DFT results

Al$_3$MgGeN$_5$ (space group Pmn2$_1$) by r2SCAN -> theoretical density 3.77 g/cm3, formation energy with respect to competing phases 9 meV/atom, E$_{coh}$ 5.29 eV per atom